At the r2SCAN level, Mg3Pt (P6_3cm) (r2SCAN-relaxed structure) shows a ballistic conductance per unit area across the (0001) plane of 0.524 ×10¹⁵ S/m², a ballistic conductance per unit area across the (10-10) plane of 0.498 ×10¹⁵ S/m², a ballistic conductance per unit area across the (11-20) plane of 0.509 ×10¹⁵ S/m² and a ballistic conductance per unit area across the (10-11) plane of 0.537 ×10¹⁵ S/m².
According to LAK, CaCuSn (Imm2) (structure optimized with r2SCAN, axes chosen so that b > c > a) has a ballistic conductance per unit area across the (111) plane of 0.349 ×10¹⁵ S/m².
According to r2SCAN, TaIr (Pmma) (remark: not checked against measurements; the lattice has imaginary phonons at 295 K in one or more functionals) has a ballistic conductance per unit area across the (111) plane of 0.956 ×10¹⁵ S/m² and a mean ballistic G/A, averaged over all planes of 0.844 ×10¹⁵ S/m².
According to LAK, YPt2Si2 (I4/mmm) (remark: not checked against measurements; the lattice has imaginary phonons at 295 K in one or more functionals) has a ballistic conductance per unit area across the (001) plane of 0.727 ×10¹⁵ S/m², a ballistic conductance per unit area across the (100) plane of 0.619 ×10¹⁵ S/m², a ballistic conductance per unit area across the (110) plane of 0.602 ×10¹⁵ S/m², a ballistic conductance per unit area across the (101) plane of 0.654 ×10¹⁵ S/m², a ballistic conductance per unit area across the (111) plane of 0.623 ×10¹⁵ S/m² and a mean ballistic G/A, averaged over all planes of 0.668 ×10¹⁵ S/m².
At the HSE06 level, Lu2Ni2Al (Immm) (remark: not checked against measurements) shows a ballistic conductance per unit area across the (001) plane of 0.509 ×10¹⁵ S/m², a ballistic conductance per unit area across the (100) plane of 0.657 ×10¹⁵ S/m², a ballistic conductance per unit area across the (010) plane of 0.328 ×10¹⁵ S/m², a ballistic conductance per unit area across the (110) plane of 0.579 ×10¹⁵ S/m², a ballistic conductance per unit area across the (101) plane of 0.674 ×10¹⁵ S/m² and a ballistic conductance per unit area across the (011) plane of 0.392 ×10¹⁵ S/m².
According to RPBE, WPt2 (Immm) (remark: not checked against measurements) has a ballistic conductance per unit area across the (111) plane of 1.00 ×10¹⁵ S/m² and a mean ballistic G/A, averaged over all planes of 0.823 ×10¹⁵ S/m².
According to TASK, Pd3Be (Cmcm) (remark: not checked against measurements) has a ballistic conductance per unit area across the (111) plane of 0.678 ×10¹⁵ S/m² and a mean ballistic G/A, averaged over all planes of 0.628 ×10¹⁵ S/m².